According to DFT-LDA, a neutral vanadium-on-Se antisite in S2Se2V5 in #12 (27-site supercell) has a density of states N(E) averaged over approximately EF ± 0.4 eV of 0.747 states/eV per atom. According to GGA-PBEsol, Zn_In (11-fold site) in Cu2In3 in #164 (on 1 of 18 sublattice sites) has a density of states N(E) averaged over approximately EF ± 0.4 eV of 0.341 states/eV per atom. At the optB86b-vdW level, AuNb6Rh in #200 shows a density of states N(E) averaged over approximately EF ± 0.4 eV of 1.036 states/eV per atom. At the TM level, neutral V_Au in AuC2SbTi4 in #187 (32-site supercell) shows a density of states N(E) averaged over approximately EF ± 0.4 eV of 0.671 states/eV per atom. According to DFT-LDA, AlCo2Si2 in #164 has a density of states N(E) averaged over approximately EF ± 0.4 eV of 0.331 states/eV per atom. According to rMS-RPBEl, Al_Zn (next to 3 Au and 9 Zn) in AuZn5 in #189 (x_Al = 3.33%) has a density of states N(E) averaged over approximately EF ± 0.4 eV of 0.221 states/eV per atom. At the HSE level, Cr2NRh in #187 shows a density of states N(E) averaged over approximately EF ± 0.4 eV of 0.593 states/eV per atom. According to GGA-PBEsol, Pt4Se7TaTe3 in #156 has a density of states N(E) averaged over approximately EF ± 0.4 eV of 0.359 states/eV per atom.